Simulation summary

underdense amorphous InGaZnO<sub>4</sub> of density 5.53 g/cm³, O atom (bonded to 3 Ga and 1 Zn at 1.85 to 2.43 Å), sample 7, generated by quenching, no defect introduced by DFT-r2SCAN (remark: such values missed their lab check; a learned potential made the glass) → ¹⁷O quadrupole coupling constant (C_Q) 3.20 MHz, EFG asymmetry parameter η 0.27